Simulation summary

vdW-DF2 run on Ti2HfGeO8 (space group Cm, no. 8) finished: E_f = -2.97 eV/atom
PET-MAD-S 1.6 (machine-learned potential) run on Ge4S3Se (space group R-3m, no. 166) finished: elastic constant C44 = 55.78 GPa